aqueous-phase H⁺ dissociation step from H₃P₂O₇⁻ to H₂P₂O₇²⁻, ligand, in any protonation state: pyrophosphate | r²SCAN-D4/SMD//B3LYP-D4 with 12 explicit outer waters (remark: the method's mean absolute error on like measurements is 2.0 log units; a species often fell apart among outer waters) | negative base-10 logarithm of the acid dissociation constant at 25 °C 2.4
Pd at the Cu(111)/bcc Ta(110) coincidence interface, substituting on the most open Cu site, one solute atom per 0.78 nm², matched at 14:10 surface cells, rotated by 10.2°, Ta strained by 3.1% and -2.7% | r²SCAN (remark: not checked against measurements; an idealized interface, with no sites tried inside the Ta) | solute segregation energy, referenced to a substitutional site in bulk Cu (negative values favour segregation) -0.42 eV